- hexagonal lanthanum sesquioxide [P-3m1, No. 164], F atom occupying an O lattice site (F_O), charge +1, on the O site with 6 La at 2.73 Å, atom: O with 4 La at 2.31 to 2.46 Å, 5.1 Å from the defect: r2SCAN ΔSCF (remark: such values missed their lab check) oxygen 1s core-electron binding energy minus its value at the same site in the defect-free lattice 0.21 eV, ΔE_B(O 1s) relative to the perfect-crystal O site average 0.34 eV, initial-state term of ΔE_B(O 1s) (defective minus perfect crystal, same site) 0.18 eV, core-hole screening component of the oxygen 1s XPS chemical shift vs. the same crystallographic site in the defect-free crystal 0.03 eV
- fluorinated monoclinic HfO2(-111), with 18.3 F per nm², O atom (bonded to C, and to Hf of the surface) of intact adsorbed acetic acid, coverage 0.76 per nm²: HSE06 ΔSCF on r2SCAN+rVV10 geometries (remark: not checked against measurements; the surface is metastable, as it has a lower form; a bond of the surface opens) O 1s core-level shift with respect to C-bound O in gaseous AcOH 1.21 eV
- bixbyite diindium trioxide [Ia-3, No. 206], Te atom occupying an O lattice site (Te_O), charge 0, atom: O with 4 In at 2.07 to 2.25 Å, 4.4 Å from the defect: HSE06 ΔSCF on r2SCAN geometries (remark: such values missed their lab check) O 1s core-level shift (CLS) referenced to the ideal bulk crystal 0.41 eV
- InGaZnO₄ in the amorphous phase, O atom (of those within 4 Å) whose 1s level changes most at interstitial H (charge -1): LAK ΔSCF on r2SCAN geometries (remark: not checked against measurements; a learned potential made the glass; without the cell's charged background, about 0.2 eV higher per unit of positive charge; some sites aren't minima in HSE06; some sites include a lasting rearrangement of the glass; most sites probably have a lower form) ΔE_B(O 1s) relative to the O average in the defect-free film (mean of the 5 sites coordinated to 2 In, 1 Ga and 1 Zn) -0.38 eV, avg. ΔBE(O 1s) (3 sites bonded to 3 In, vs. mean O BE of the defect-free film) -0.89 eV, average O 1s BE shift for the 3 sites with 1 In and 2 Ga nearest neighbors (vs. the O mean in the defect-free film) 0.46 eV, ΔE_B(O 1s) relative to the O average in the defect-free film (mean of the 4 sites coordinated to 1 In, 1 Ga and 1 Zn) -0.41 eV, ΔE_B(O 1s) relative to the O average in the defect-free film (mean of the 16 sites coordinated to 1 In, 1 Ga and 2 Zn) -0.06 eV
- hydrogen-passivated Si(100)-2×1 surface with a single H on every dimer atom, O atom (in C5H13O2Si; bonded to C and Si; one of 2 alike) of the adsorbed product of the step Si-H* + Si(nPr)(OMe)3 → Si-Si(nPr)(OMe)2* + MeOH, coverage 0.85 per nm²: HSE06 ΔSCF on r2SCAN+rVV10 geometries (remark: not checked against measurements; the product may have lower forms) core-level O 1s binding-energy shift (relative to O bonded to C and Si in gaseous Si(nPr)(OMe)3) -1.15 eV
- β-gallium sesquioxide, P atom occupying an O lattice site (P_O), charge -1, on the O site with 3 Ga at 1.84 to 1.94 Å, atom: O with 4 Ga at 1.89 to 2.13 Å, 2.8 Å from the defect: HSE06 ΔSCF on r2SCAN geometries (remark: such values missed their lab check) oxygen 1s core-electron binding energy minus its value at the same site in the defect-free lattice -0.90 eV, ΔE_B(O 1s) relative to the perfect-crystal O site average -0.80 eV
- bare CoSi2(111), ending in a Si-Co-Si trilayer, O atom (bonded to C, and to Si of the surface) of intact adsorbed acetone, coverage 0.91 per nm²: PBEsol ΔSCF on r2SCAN+rVV10 geometries (remark: not checked against measurements; a bond of the surface opens) core-level O 1s binding-energy shift (relative to O bonded to C in gaseous acetone, after adding the adsorbate-free surface's work function) -1.87 eV
- In-Ga-Zn oxide (amorphous, 1:4:1 metal atomic ratio), O atom (of a hydroxyl; neighbours Ga at 1.86 Å (which has 4 O), In at 2.11 Å (5 O); H at 0.994 Å; 0.99 Å from the defect) at interstitial H (charge -1; as a hydroxyl; nearest metals Ga at 2.4 Å, In at 2.4 Å, Ga at 2.6 Å, Ga at 2.7 Å and Ga at 3.3 Å): HSE06 ΔSCF on r2SCAN geometries (remark: a learned potential made the glass; metals trap two of the electrons, and in HSE06 such forms are almost never as stable as charge +1; includes a lasting rearrangement of the glass; without the cell's charged background, about 0.2 eV higher per unit of positive charge) core-electron binding energy shift ΔCEBE of O 1s from the O mean in the defect-free film 1.41 eV
- In-Ga-Zn oxide (amorphous, 2:1:2 metal atomic ratio), O atom (neighbours Zn at 2.01 Å (which has 4 O), Zn at 2.03 Å (4 O), In at 2.14 Å (5 O), In at 2.31 Å (4 O); 2.43 Å from the defect) at an O vacancy (charge 0; the missing O was bonded to 3 In and 1 Ga; nearest metals Ga at 1.6 Å, In at 1.9 Å, In at 2.4 Å, In at 2.4 Å and Ga at 3.5 Å): r2SCAN ΔSCF (remark: not checked against measurements; a learned potential made the glass) core-electron binding energy shift ΔCEBE of O 1s from the O mean in the defect-free film -0.04 eV
- In-Ga-Zn oxide (amorphous, 5:1:3 metal atomic ratio), O atom (of a hydroxyl; neighbours Zn at 2.03 Å (which has 4 O), In at 2.36 Å (6 O), In at 2.39 Å (6 O); H at 0.969 Å; 0.97 Å from the defect) at interstitial H (charge +1; as a hydroxyl; nearest metals Zn at 2.4 Å, In at 2.7 Å, Ga at 2.8 Å, In at 2.8 Å and Zn at 3.0 Å): HSE06 ΔSCF on r2SCAN geometries (remark: a learned potential made the glass; without the cell's charged background, about 0.2 eV higher per unit of positive charge) core-electron binding energy shift ΔCEBE of O 1s from the O mean in the defect-free film 1.71 eV
- In-Ga-Zn oxide (amorphous, 2:1:1 metal atomic ratio), O atom (of a hydroxyl; neighbours Ga at 1.93 Å (which has 5 O), In at 2.08 Å (6 O); H at 0.979 Å; 0.98 Å from the defect) at interstitial H (charge -1; as a hydroxyl; nearest metals Ga at 2.4 Å, In at 2.7 Å, In at 2.9 Å, Zn at 2.9 Å and In at 3.1 Å): HSE06 ΔSCF on r2SCAN geometries (remark: a learned potential made the glass; the structure isn't a minimum in HSE06; it may ionize in a larger cell; metals trap two of the electrons, and in HSE06 such forms are almost never as stable as charge +1; includes a lasting rearrangement of the glass; without the cell's charged background, about 0.2 eV higher per unit of positive charge) core-electron binding energy shift ΔCEBE of O 1s from the O mean in the defect-free film 1.17 eV
- amorphous Ga-Zn oxide (Ga:Zn = 1:5), O atom (neighbours Ga at 1.84 Å (which has 3 O), Zn at 1.98 Å (4 O), Zn at 2.01 Å (4 O), Zn at 2.26 Å (5 O); 2.86 Å from the defect) at an O vacancy (charge 0; the missing O was bonded to 2 Ga and 1 Zn; nearest metals Ga at 1.4 Å, Ga at 1.6 Å, Zn at 1.7 Å, Zn at 3.3 Å and Zn at 3.4 Å): HSE06 ΔSCF on r2SCAN geometries (remark: not checked against measurements; a learned potential made the glass) core-electron binding energy shift ΔCEBE of O 1s from the O mean in the defect-free film -0.24 eV